Simulation summary

formula  symmetry  case  theory  remark  result
KAcN₂H₂  R3̄m  -  DFT-r2SCAN  -  net spin moment 0.00 μB/atom
Cu₃Al₃Si₅P₈Se₄  I4̄  -  DFT-HSE06  -  calculated direct band gap 1.79 eV; crystal density 3.56 g/cm3; energy above the lowest-energy combination of other phases 24 meV atom⁻¹
LiCuO₂  P4̄m2  -  r²SCAN+U  -  volume 9.8 Å³/atom
LaHf₂N₄  Pnma  -  DFT-r2SCAN  -  bulk modulus K 193 GPa
TiTa2Sb  P4/nmm  -  DFT-r2SCAN  -  formation energy per atom -0.16 eV/atom
V₅Mn₄Fe  R3̄m  (112̄0) surface plane  DFT-r2SCAN  -  specific surface energy 2.28 J/m^2
KMnW2O8  P-1  -  r²SCAN+U  -  bulk modulus K 37 GPa
Ag₄PbMg₇Ga₄Se₁₆  P1  -  HSEsol  -  net spin moment 0.00 μB/atom
Hf2Ru5Ga2  P3m1  (11-20) surface  DFT-r2SCAN  on (11−20), next to Hf and Ru  r²SCAN barrier height ΔE‡ for dissociating adsorbed N₂ 1.11 eV; r2SCAN TS energy for N₂ dissociation relative to the gas-phase molecule and clean surface 0.08 eV
K27NaLi4Si32  R3  -  derived from HSE06, and from the study of doping limits (r²SCAN+rVV10, against HSE06's band edges)  -  width of the Fermi-level window between the doping limits 0.51 eV
α-Mg₂C₃  -  -  r²SCAN+rVV10  -  net spin moment 0.00 μB/atom
BiCu₂SbS₄  P2₁/m  (001) surface plane  r²SCAN+D4  -  specific surface energy 0.35 J/m^2
La₅Sn₃  P6₃/mcm  -  DFT-r2SCAN  -  formation energy per atom -0.83 eV/atom
Mg2ZnP2  I-42d  (111) surface  DFT-r2SCAN  -  specific surface energy 0.74 J/m^2
Mn₂Fe₅O₂N₆  R3m  -  DFT-r2SCAN  -  largest site-resolved magnetic moment 3.34 μB; saturation magnetisation μ_0M_s 0.00 T; spin polarization ratio at the Fermi energy (absolute value) 0.00 %; min(E_non-FM) − EFM -366 meV per magnetic atom
CdZn₂F₆  Pnma  -  DFT-HSE06  -  calculated band gap Eg 5.55 eV